Compound; Symmetry; Functional; Calculated lowest direct energy gap at the G0W0 level including spin–orbit interaction [eV]; Lowest direct bandgap relative to the fundamental bandgap (one-shot GW with spin-orbit interaction) [eV]
Hf₃SiO₈; I-42m; G0W0 from r²SCAN (with r²SCAN's spin-orbit coupling added); 7.16; 0.26
Ba3MgNb2O9; P63/mmc; G0W0 from r²SCAN (with r²SCAN's spin-orbit coupling added); 5.14; 0.00
simonite TlHgAs₃S₆; -; G0W0 from r²SCAN (with r²SCAN's spin-orbit coupling added); 2.55; 0.03
forsterite (Mg₂SiO₄); Pnma; G0W0 from r²SCAN; 8.40; 0.00
AgInGeSe₄; I-4; G0W0 from r²SCAN (with r²SCAN's spin-orbit coupling added); 1.93; 0.00
ZnIn2Se4; I-4; G0W0 from r²SCAN (with r²SCAN's spin-orbit coupling added); 2.09; 0.00
arsenopyrite-type FeAsSe; -; G0W0 from r²SCAN (with r²SCAN's spin-orbit coupling added); 0.80; 0.06
Rb₂Pb₂O₃; I2₁3; G0W0 from r²SCAN (with r²SCAN's spin-orbit coupling added); 2.56; 0.00